DFT-HSE06 run on titanite-type CaGe2O5 (C2/c) finished: calculated least direct gap = 4.65 eV, calculated band gap with spin-orbit coupling = 4.63 eV